compound; case; functional; remark; Y 3d XPS chemical shift vs. the equivalent site in the defect-free crystal [eV]; Y 3d core-level binding energy shift relative to the average over Y sites in the perfect crystal [eV]
cubic yttrium oxide; oxygen monovacancy, charge +2, atom: Y with 5 O at 2.13 to 2.27 Å, 2.6 Å from the defect; PBEsol ΔSCF on r2SCAN geometries; such values missed their lab check, which had only other elements; 0.70; 0.67